First-principles data

Q: What does r²SCAN give for an Al1 P1 Se1 Zn1(11-20) slab (No. 160)?
A: The E_vac − E_VBM is 5.98 eV.